DFT results

[r2SCAN meta-GGA] orthorhombic FeTe₂: cohesive energy = 3.13 eV atom⁻¹; vs lab value: cohesive energy 3.02 eV per atom (atomization enthalpy at 298 K, from formation enthalpy)